Simulation summary

We ran ωB97M-V with measured sublimation enthalpies on the reaction Pt(CH3)3Cp(g) + 5 chd(g) → Pt(s) + 5 C6H6(g) + CpH(g) + 3 H2(g) + 3 CH4(g) (chd: 1,3-cyclohexadiene) (remark: this method missed its lab check) and found that its Δ<sub>r</sub>H(298 K) is -4.96 eV.

When Au<sub>Si</sub> in 4H-SiC (4H polytype, charge 0, spin 3/2, on the hexagonal site of Si, about C3v symmetry, nucleus: C with 4 Si at 1.88 to 1.89 Å, 4.77 Å from the atom with the most spin, mean of 3 alike) is calculated with HSE, the A<sub>iso</sub>(¹³C) is 5.03 MHz, the b(¹³C) (where A∥ = a + 2b) is 1.24 MHz, the ∫(ρ↑ − ρ↓) dV over the atom's Voronoi cell is 0.033 electrons, the site-projected net spin of s character (PAW sphere) is 0.003 electrons and the p-projected spin magnetization within the atom's PAW sphere is 0.019 electrons.

When aqueous [As(C<sub>2</sub>H<sub>4</sub>NO<sub>2</sub>)(OH)<sub>5</sub>]⁻ + C<sub>2</sub>H<sub>5</sub>NO<sub>2</sub> ⇌ [AsO(C<sub>2</sub>H<sub>4</sub>NO<sub>2</sub>)<sub>2</sub>(OH)<sub>2</sub>]⁻ + 2 H<sub>2</sub>O (ligand, in any protonation state: glycinate) is calculated with ωB97M-V/SMD//B3LYP-D4 with 12 explicit outer waters plus a DLPNO-CCSD(T) correction found without them (remark: not checked against measurements, and ωB97M-V/SMD's mean absolute error on binding constants is 2.5 log units), the log K at 25 °C is -3.3.

When the reaction Zr(CH3)2(Cp)* → Zr(CH3)(Cp)* + CH3* on Al-terminated D023-ZrAl3(110) is calculated with optB88-vdW//rev-vdW-DF2 (remark: the same calculation in rev-vdW-DF2 missed its lab check), the forward activation barrier from the adsorbed reactant is 0.26 eV.